Calculated properties

Compound, Space group, Case, Method, Remark, Result
PbCaSn2O6, P4/mmm, -, PBE, doubtful, harmonic average of the effective mass of holes over crystal directions 1.826 m_e
ordered Zr0.5Ti0.5O2, "Cmmm, orthorhombic", "under biaxial strain of +2% in the (001) plane, other dimensions fixed", PBE, -, harmonic average of the effective mass of holes over crystal directions 2.575 m_e; E_strained − E_unstrained 11.06 meV per atom; mean in-plane stress σ_∥ (positive = tensile) 7.484 GPa